DFT (PBEsol) predicts that PdAu2Zn6 (100) (space group C2/m, no. 12) (8.3 Å thick film) (remark: doubtful) has a density of electronic states g(E) within roughly 0.2 eV on either side of the Fermi level of 0.371 states/eV per atom.

hybrid DFT (HSE06) gives a (11-20)-cut slab of PdAgSn2 (~10 Å thick) a density of electronic states g(E) within roughly 0.2 eV on either side of the Fermi level of 0.346 states/eV per atom.

DFT (r2SCAN) gives Zr6CO2 (10-10) (space group P-31m, no. 162) (4.9 Å thick film) a density of electronic states g(E) within roughly 0.2 eV on either side of the Fermi level of 0.849 states/eV per atom.

DFT (LDA) gives ScNb2Si2 (space group P4/mbm, no. 127) a density of electronic states g(E) within roughly 0.2 eV on either side of the Fermi level of 0.476 states/eV per atom.

DFT (LDA) gives TiPdGe (space group P63mc) a density of electronic states g(E) within roughly 0.2 eV on either side of the Fermi level of 0.395 states/eV per atom.

hybrid DFT (HSE06) gives the (010) surface of Y6N5F (space group C2/m) (5.2 Å film) a density of electronic states g(E) within roughly 0.2 eV on either side of the Fermi level of 0.474 states/eV per atom.

HISS predicts that Mg3La3Au2In (space group P-62m, no. 189) has a density of electronic states g(E) within roughly 0.2 eV on either side of the Fermi level of 0.625 states/eV per atom.

r2SCAN+SOC gives Y2Pt6P (0001) (space group R-3m, no. 166) (11.3 Å thick film) a density of electronic states g(E) within roughly 0.2 eV on either side of the Fermi level of 0.236 states/eV per atom.

DFT (PBEsol) predicts that IrCu3Al6 (11-20) (space group P3m1, no. 156) (8.3 Å thick film) has a density of electronic states g(E) within roughly 0.2 eV on either side of the Fermi level of 0.280 states/eV per atom.

DFT (PBEsol) gives the (001) surface of HfCo4Ge6 (space group I-42m) (4.3 Å film) a density of electronic states g(E) within roughly 0.2 eV on either side of the Fermi level of 0.610 states/eV per atom.

DFT (r2SCAN) predicts that the (100) surface of BaMgAu2Zn (space group I-4m2) (4.3 Å film) has a density of electronic states g(E) within roughly 0.2 eV on either side of the Fermi level of 0.414 states/eV per atom.

DFT (r2SCAN) predicts that BaY2O2 (space group I4/mmm) has a density of electronic states g(E) within roughly 0.2 eV on either side of the Fermi level of 0.521 states/eV per atom.

DFT (r2SCAN) gives La2NiSb (010) (space group Pnma, no. 62) (9.0 Å thick film) a density of electronic states g(E) within roughly 0.2 eV on either side of the Fermi level of 0.855 states/eV per atom.

DFT (LDA) gives Zr2Ni7 (space group C2/m, no. 12) a density of electronic states g(E) within roughly 0.2 eV on either side of the Fermi level of 0.864 states/eV per atom.

vdW-DF3-opt1 predicts that MnP-type IrSi (010) (space group Pnma, no. 62) (8.1 Å thick film) has a density of electronic states g(E) within roughly 0.2 eV on either side of the Fermi level of 0.470 states/eV per atom.

DFT (r2SCAN) gives MnAg3Se4 (100) (space group I-42m, no. 121) (8.8 Å thick film) a density of electronic states g(E) within roughly 0.2 eV on either side of the Fermi level of 0.394 states/eV per atom, a spin polarisation of the electronic states near the Fermi level of 60.32 % and a largest on-site spin moment of 3.660 μB.

DFT (r2SCAN) predicts that Co3PdNi6 (010) (space group P21/m, no. 11) (3.5 Å thick film) has a density of electronic states g(E) within roughly 0.2 eV on either side of the Fermi level of 1.063 states/eV per atom, a spin polarisation of the electronic states near the Fermi level of -79.30 % and a largest on-site spin moment of 2.134 μB.

GAM gives the (100) surface of Pt2NiCu3 (space group C2/m) (11.7 Å film) (remark: doubtful: the average over energy may be far from the value at the Fermi level itself, and can even change the other way) a density of electronic states g(E) within roughly 0.2 eV on either side of the Fermi level of 0.667 states/eV per atom.

DFT (r2SCAN) gives a (001)-cut slab of SrMg2Ag (approximately 13 Å thick, with Cd on the outermost Mg sites) (remark: doubtful) a density of electronic states g(E) within roughly 0.2 eV on either side of the Fermi level of 0.510 states/eV per atom.

HISS gives Mg3YCu3 (0001) (space group P63/m, no. 176) (10.9 Å thick film) a density of electronic states g(E) within roughly 0.2 eV on either side of the Fermi level of 0.417 states/eV per atom.

DFT (r2SCAN) gives RuPtNi2Al2 (110) (space group P4mm, no. 99) (9.9 Å thick film) a density of electronic states g(E) within roughly 0.2 eV on either side of the Fermi level of 0.825 states/eV per atom.

v2-sregTM gives Ru2Ir2CuAl3 (space group R-3m, no. 166) a density of electronic states g(E) within roughly 0.2 eV on either side of the Fermi level of 0.660 states/eV per atom.

r2SCAN+SOC predicts that AuCu5 (space group Cmmm, no. 65) has a density of electronic states g(E) within roughly 0.2 eV on either side of the Fermi level of 0.287 states/eV per atom.

DFT (PBEsol) predicts that the (100) surface of β-MoB (space group Cmcm) (6.3 Å film) has a density of electronic states g(E) within roughly 0.2 eV on either side of the Fermi level of 0.712 states/eV per atom.